Computed values

crystal & system & functional & remark & Gibbs energy of the product complex relative to the separated reactants (25 °C) [kJ/mol] \\
\hline
aqueous-phase reaction of NH$_{3}$ with Si(OH)$_{3}$-SiH$_{3}$ (Si cluster model) that breaks the Si-Si bond & 3 further explicit waters, etchant at 1 mol/L, associative path & r2SCAN-D4/SMD//B3LYP-D4 & this method missed its lab check & -62.4 \\
aqueous GeCl$_{3}$-OGeH$_{3}$ + H$_{2}$O$_{2}$ reaction (Ge–O cleaved, etchant O–O bond preserved, GeO$_{2}$ cluster model) & 3 further explicit waters, etchant at 1 mol/L, associative path & PBE0-D3(BJ)/SMD//B3LYP-D4 & this method missed its lab check & 37.4 \\